Calculated properties

With HSE06 on r2SCAN geometries, we obtain for an O atom (bonded to 3 In and 1 Zn; 2.73 Å from the defect) at interstitial H (charge -1; as a hydroxyl; nearest metals In at 2.5 Å, Zn at 2.5 Å, In at 2.6 Å, In at 2.6 Å and Zn at 2.7 Å) in amorphous In-Ga-Zn oxide (In:Ga:Zn = 2:1:1) (remark: such values missed their lab check; a learned potential made the glass; metals trap two of the electrons, and in HSE06 such forms are almost never as stable as charge +1) a NQCC C_Q for ¹⁷O of 2.55 MHz.

Calculations on the band of the symmetric Si-C stretch of CH3 bonded to Si (one mode per cell) at the reacting site after the step Ge-H* + SiMe3(NMe2) → Ge-SiMe3* + HNMe2 on Ge(100)-(2×1):H with one H bonded to each Ge of every dimer (1.3 nm² per periodic cell) with DFT (PBEsol) (remark: the product may have lower forms) yield an average length of the bonds undergoing the stretching vibration of 1.875 Å.